Simulation summary

Q: What does r²SCAN+D3(BJ) give for the (010) face of Cs₃NaTe₄ in Immm (d_slab = 12.9 Å) (remark: doubtful: it includes the strain energy of another functional's geometry)?
A: The surface energy is 0.4 J/m2.